Calculated properties

In1 Sb1 Se1 Te2 (R3m, rhombohedral), biaxially strained by -4.5% in the (0001) plane, cell otherwise fixed
functional: PET-MAD-S 1.6+D3(BJ) (machine-learned potential)
energy relative to the unstrained cell: 39.18 meV/atom
mean in-plane stress, positive in tension: -5.183 GPa

InGaN2 (P3m1), +1% biaxial strain in the (10-10) plane
functional: PBEsol
energy relative to the unstrained cell: 2.188 meV/atom
mean in-plane stress, positive in tension: 2.854 GPa

MnS (Cmc21), +4.5% shear strain between [100] and [010]
functional: MACE-MPA-0 (machine-learned potential)
remark: doubtful
energy relative to the unstrained cell: 1.191 meV/atom
shear stress: 0.373 GPa

Ba1 O2 Sr1 (R-3m, rhombohedral), -3.6% (11-20) biaxial strain
functional: AM05
energy relative to the unstrained cell: 25.88 meV/atom
mean in-plane stress, positive in tension: -6.289 GPa

Mg1 O2 Zn1 (R-3m, rhombohedral), biaxially strained by +2% in the (0001) plane, cell otherwise fixed
functional: PBE
energy relative to the unstrained cell: 8.709 meV/atom
mean in-plane stress, positive in tension: 7.115 GPa

Be4 S1 Se3 (P-43m, cubic), -2% (111) biaxial strain
functional: GFN1-xTB (tight binding)
energy relative to the unstrained cell: 10.10 meV/atom
mean in-plane stress, positive in tension: -5.147 GPa

Hg1 P1 Se3 (C2/m, monoclinic), +1% (001) biaxial strain
functional: PBE+D3(BJ)
energy relative to the unstrained cell: 1.262 meV/atom
mean in-plane stress, positive in tension: 0.823 GPa

ScInGa2O6 (R3), +1% biaxial strain in the (0001) plane
functional: PBE
energy relative to the unstrained cell: 2.353 meV/atom
mean in-plane stress, positive in tension: 3.564 GPa

W2MoN3 (Amm2), +2% biaxial strain in the (001) plane
functional: MACE-MPA-0 (machine-learned potential)
energy relative to the unstrained cell: 20.21 meV/atom
mean in-plane stress, positive in tension: 15.82 GPa

Cd2 Hg1 S3 (P3m1, trigonal), -1% (0001) biaxial strain
functional: Stillinger-Weber (force field)
energy relative to the unstrained cell: 2.093 meV/atom
mean in-plane stress, positive in tension: -1.352 GPa

Fe2 Mn1 Ni3 (P2/m, monoclinic), +3% (001) biaxial strain
functional: MACE-MPA-0 (machine-learned potential)
energy relative to the unstrained cell: 20.52 meV/atom
mean in-plane stress, positive in tension: 8.778 GPa

Mo2 S1 Se3 (P3m1, trigonal), +1.5% (0001) biaxial strain
functional: PBE+D3(BJ)
energy relative to the unstrained cell: 6.107 meV/atom
mean in-plane stress, positive in tension: 3.411 GPa